First-principles data

1. an O vacancy in amorphous In-Ga-Zn oxide (In:Ga:Zn = 1:3:2), 168-atom sample no. 4: HISS (remark: a learned potential made the glass; not checked against measurements; corrected for the glass's own relaxation) long-range migration barrier from the deepest site (charge +2) 1.99 eV
2. oxygen vacancy (V_O) in amorphous indium gallium zinc oxide with In:Ga:Zn = 1:3:6, mean over samples: DD-PBE0 (remark: a learned potential made the glass; not checked against measurements) long-range migration barrier from the deepest site (charge +2) 1.58 eV